DFT results

Within r2SCAN+rVV10, Ba7SrPt3 (space group Cm) is found to have a Fermi-level DOS including spin-orbit effects of 0.55 per eV per atom.

La4SnSbS2 (space group P2/m) was studied in r2SCAN+rVV10, where its Fermi-level DOS including spin-orbit effects equals 0.34 per eV per atom.

Within r²SCAN, FeHf$_{8}$Te$_{6}$ (space group Pmmn) is found to have a Fermi-level DOS including spin-orbit effects of 0.50 per eV per atom.

Within r²SCAN, CuS$_{4}$Sn$_{2}$Tl (space group Cmcm) is found to have a Fermi-level DOS including spin-orbit effects of 0.07 per eV per atom.

RbSe$_{6}$Th$_{2}$ (space group Immm) was studied in r2SCAN+rVV10, where its Fermi-level DOS including spin-orbit effects equals 0.08 per eV per atom.

Within r²SCAN, Ag$_{4}$Au$_{5}$Pd$_{2}$ (space group C2/m) is found to have a Fermi-level DOS including spin-orbit effects of 0.30 per eV per atom.

Within r²SCAN, AuEuGe (space group Imm2) is found to have a Fermi-level DOS including spin-orbit effects of 0.58 per eV per atom.

Pt2CuAl (space group I4/mmm) was studied in r²SCAN, where its Fermi-level DOS including spin-orbit effects equals 0.23 per eV per atom and its binding energy per atom relative to free atoms (SOC included) equals 5.17 eV atom⁻¹.

Within r²SCAN, Ta6RhSb (space group Pm-3) is found to have a Fermi-level DOS including spin-orbit effects of 0.96 per eV per atom.

Within r2SCAN+rVV10, Co$_{3}$IrSe$_{8}$ (space group C2/m) is found to have a Fermi-level DOS including spin-orbit effects of 0.63 per eV per atom.

AlAu$_{2}$LaSi (space group P4/nmm) was studied in r²SCAN, where its Fermi-level DOS including spin-orbit effects equals 0.36 per eV per atom.

CuLa$_{2}$Pt$_{4}$Sb$_{3}$ (space group P-4m2) was studied in r²SCAN, where its Fermi-level DOS including spin-orbit effects equals 0.39 per eV per atom.